Calculated properties

trigonal Cd3 Hg1 Se1 Te3 (P3m1, trigonal) was studied in Stillinger-Weber (force field) (remark: without LO-TO splitting), where its ω_max(Γ) equals 236 cm⁻¹.
Within rigid-ion Morse (force field), Mg2SiO4 (P-3m1) (-1.6% biaxial strain in the (0001) plane) is found to have an elastic strain energy of 3.758 meV atom⁻¹ and a mean biaxial stress (tension positive) of -3.627 GPa.
Within DFT (PBEsol), hexagonal Ag3 Cu3 La2 Sr1 (P-62m, hexagonal) (under uniaxial strain of +1.6% in the [11-20] direction) is found to have a N(E) within ~0.2 eV of EF of 0.653 states/eV per atom, an elastic strain energy of 0.810 meV atom⁻¹ and a uniaxial stress (+ tensile, − compressive) of 0.690 GPa.
Within DFT (r2SCAN), monoclinic Ga4 In1 N2 P2 Sb1 (Cm, monoclinic) is found to have a N(E) within ~0.2 eV of EF of 0.106 states/eV per atom.
Within DFT (r2SCAN), rhombohedral Ba1 Bi1 La1 O6 Zr1 (R3, rhombohedral) is found to have a CBM effective mass of 1.03 m0.
orthorhombic Cu3 Ni1 Ti4 (Pmm2, orthorhombic) was studied in DFT (r2SCAN), where its density equals 6.560 g/cc, its average distance from each atom to its closest neighbor equals 2.548 Å, its cell length a equals 3.081 Å, its lattice parameter b equals 6.169 Å, its lattice constant c equals 5.870 Å and its Ni-site bond length averaged over the 14 nearest neighbours equals 2.756 Å.
Within PET-MAD-S 1.6 (machine-learned potential), cubic Mo2 O4 Zn1 (Fd-3m, cubic) is found to have a V/N of 11.1 Å3/atom.
tetragonal Cr1 N4 Ta4 W3 (I4mm, tetragonal) was studied in DFT (r2SCAN), where its cell length a equals 4.329 Å, its lattice constant c equals 15.49 Å, its density equals 15.83 g/cc, its average distance from each atom to its closest neighbor equals 2.171 Å, its minimum first-shell coordination distance d_min of Cr equals 2.098 Å and its longest center-to-vertex distance in the Cr coordination polyhedron equals 2.098 Å.